Computed values

formula  symmetry  system  theory  remark  result
tantalum disulfide  -  point defect N_S in a sheet, 12.5% N doping  LDA  doubtful  work function 5.31 eV
La4Sb3Bi  No. 139  -  PBEsol  doubtful: the average over energy may be far from the value at the Fermi level itself, and can even change the other way  density of states within about 0.4 eV of the Fermi level 0.211 states/eV per atom